Formula, Symmetry, System, Method, Remark, kL (T = 200 K) [W/mK], kL (T = 400 K) [W/mK], kL (T = 600 K) [W/mK]
monoclinic ZrO2, P21/c, "interstitial Ni, charge +2, no free-carrier scattering, 1e20 defects/cm³, averaged over directions", PBEsol (partly with r2SCAN force constants) + T-matrix and Boltzmann transport, the same calculation in r2SCAN missed its lab check on dopants that give free carriers; the defect's scattering is probably a little low; the host's anharmonic force constants fit less well than usual, 14.2, 7.21, 5.09
corundum-type Ga2O3, -, "nickel on the gallium site (NiGa), orientation-averaged, defect charge -1, spin moment 2 μB, concentration 1·10²⁰ cm⁻³, neglecting scattering by free electrons and holes", HSE06 (partly with r2SCAN force constants) + T-matrix and Boltzmann transport, the same calculation in r2SCAN missed its lab check on dopants that give free carriers; the defect's scattering is probably a little low; leaves out scattering by the defect's spin or reorientation, 24.4, 10.4, 6.84